Calculated properties

When C2H6Mg in P21/c is calculated with r2SCAN+D3(BJ), the mean Mg-site bond distance (CN = 2) is 2.150 angstrom.

When Mg₃Bi₂S₂Cl₈ in C2/m, #12 is calculated with r2SCAN+D3(BJ), the mean Mg-site bond distance (CN = 2) is 2.367 angstrom.